{"formula": "YMg14Bi", "sg": "Amm2", "xc": "r2SCAN meta-GGA", "average volume per atom [Å³ per atom]": 23.7}
{"formula": "tetragonal Rb4InU3O12", "sg": "No. 139", "xc": "r²SCAN+U", "computed VBM–CBM gap [eV]": 1.39}
{"formula": "orthorhombic Y3Pt3InSn2", "sg": "No. 38", "xc": "r2SCAN meta-GGA", "real part of the dielectric function at 633 nm": 5.4, "imaginary relative permittivity (2nk) at 633 nm": 20}
{"formula": "monoclinic Ca3Zn7Ga4", "sg": "No. 12", "xc": "r2SCAN meta-GGA", "shear modulus G [GPa]": 45.2, "elastic modulus [GPa]": 110, "negative ratio of transverse to axial strain": 0.21, "calculated density [g/cm3]": 5.54, "hydrostatic bulk modulus [GPa]": 64.1, "universal elastic anisotropy (AU)": 0.43}
{"formula": "Y2AgZn4Ga3", "sg": "P-4m2", "xc": "r2SCAN meta-GGA", "per-atom electron population of the occupied Y(4d) states": 2.3, "Y 4d-band center vs. EF (occupied states) [eV]": -2.14, "per-atom electron population of the occupied Ag(4d) states": 9.8, "Ag 4d-band center vs. EF (occupied states) [eV]": -5.20, "per-atom electron population of the occupied Zn(3d) states": 9.9, "Zn 3d-band center vs. EF (occupied states) [eV]": -7.60}
{"formula": "Y3Rh3Zn", "sg": "Cmcm", "xc": "r2SCAN meta-GGA", "DOS at the Fermi level [per eV per atom]": 0.60}
{"formula": "TlPdIO6", "sg": "P312", "xc": "r2SCAN meta-GGA", "per-atom electron population of the occupied Tl(6s) states": 1.9, "DOS-weighted average of E − E_VBM over occupied Tl 6s states [eV]": -2.09, "per-atom electron population of the occupied Tl(6p) states": 0.4, "DOS-weighted average of E − E_VBM over occupied Tl 6p states [eV]": -3.25, "per-atom electron population of the occupied Pd(4d) states": 7.9, "DOS-weighted average of E − E_VBM over occupied Pd 4d states [eV]": -3.70}
{"formula": "BiGaSeO6", "sg": "P-31c", "xc": "r²SCAN shifted to the HSE06 gap", "n⊥c (λ = 589 nm)": 2.21, "refractive index n in the crystallographic c direction at λ = 589 nm": 2.25}
{"formula": "orthorhombic NiBi", "sg": "No. 63", "xc": "r2SCAN meta-GGA", "volume-normalized absorption cross section of a small nanosphere in water (400–700 nm) [μm²/μm³]": 13, "volume-normalized absorption cross section of a small nanosphere in water (700–1350 nm) [μm²/μm³]": 3.4}
{"formula": "monoclinic FrMnF4·2H2O", "sg": "No. 15", "xc": "r²SCAN+U", "convex hull distance ΔE_hull [meV atom⁻¹]": 0.0, "calculated density [g/cm3]": 4.05, "formation energy E_f calculated with spin–orbit coupling (SOC) [eV/atom]": -2.023}
{"formula": "orthorhombic CuAg4Ga2", "sg": "No. 65", "xc": "r2SCAN meta-GGA", "hyperbolic window width [eV]": 0.00, "absorptive part ε2 of the interband dielectric function averaged from 800 to 2500 nm": 35}
{"formula": "cubic Mg3MnNi2", "sg": "No. 227", "xc": "r2SCAN meta-GGA", "logarithmic volume derivative of the magnetic moment": 1.01, "hydrostatic bulk modulus [GPa]": 74.8}
{"formula": "CuInTe2", "sg": "R3m", "xc": "r²SCAN+rVV10", "real part of the dielectric function at 633 nm": 8.9, "imaginary relative permittivity (2nk) at 633 nm": 5.5}
{"formula": "monoclinic CH8AsN3O4", "sg": "No. 14", "xc": "r²SCAN + SOC", "spin-orbit-induced spin splitting in the valence band [meV]": 0.00, "spin-splitting parameter α of the valence band [eV Å]": 0.00, "conduction-band spin splitting [meV]": 0.00, "spin-splitting coefficient α for conduction electrons [eV Å]": 0.00}
{"formula": "cubic Mg2Pd6B", "sg": "No. 225", "xc": "r2SCAN meta-GGA", "average Bader charge of Mg [e]": 1.62, "average Bader charge of Pd [e]": -0.60, "average Bader charge of B [e]": 0.34}
{"formula": "rhombohedral NiTiF6", "sg": "No. 148", "xc": "r²SCAN+U", "Vzz at the Ni nucleus [×10²¹ V/m²]": -0.086, "asymmetry parameter of the electric field gradient at Ni": 0.03, "magnitude of CQ(Ni) [MHz]": 0.337, "highest NQR transition frequency for Ni [MHz]": 0.169, "Vzz at the Ti nucleus [×10²¹ V/m²]": -0.36, "asymmetry parameter of the electric field gradient at Ti": 0.03}